Within PBE, SnSi2O6 in No. 21 (cell parameters taken from GeSi2O6) is found to have an electron effective mass of 0.64 m_e.
SnPtS4 in No. 12 (+3% biaxial strain parallel to (001)) was studied in PBE+D3(BJ), where its electron effective mass equals 0.45 m_e.